DFT results

the reaction W(C2H4)Br* → WBr* + C2H4* on W(110) / harmonic transition-state theory on RPBE//rev-vdW-DF2 / log10 of the forward rate constant in s⁻¹ (200 °C) -2.0 / log10 of the forward rate constant in s⁻¹ (300 °C) 0.6 / log10 of the forward rate constant in s⁻¹ (400 °C) 2.3 / log10 of the backward rate constant in s⁻¹ (300 °C, per site at unit coverages) 1.2